Compound; Case; Method; Remark; Ga 1s binding energy shift without final-state effects, relative to the Ga average in the defect-free film [eV]; ΔEB(Ga 1s, initial state) with respect to the same site in the defect-free cell [eV]
amorphous InGaZnO4 (cooled at 270 K/ps); "Ga atom (bonded to 5 O; 3.54 Å from the defect) at interstitial H (charge -1; as H on metal; nearest metals Zn at 1.6 Å, In at 1.8 Å, Ga at 2.5 Å, Zn at 3.0 Å and In at 3.2 Å)"; r2SCAN meta-GGA; "not checked against measurements; a learned potential made the glass; usually not the lowest form at this charge; without the cell's charged background, about 0.2 eV higher per unit of positive charge; with the core hole its sign may differ"; -0.16; -0.01